Computed values

A lithium atom occupying a silicon lattice site in 4H-silicon carbide (space group P6_3mc, #186) (4H polytype, quasi-cubic Si site, charge q = 0, spin moment 3 μ_B) was studied in PBEsol (remark: from a small supercell, whose images affect the defect strongly), where its interatomic separation r(Li-C) for the 3 C atoms closest to Li equals 2.07 Å, its Li–C stretching force constant for the 3 nearest C neighbors equals 3.0 eV/Å², its 4th shortest Li–C interatomic distance equals 2.12 Å and its Li–C stretching force constant for the 4th nearest C atom equals 2.3 eV/Å².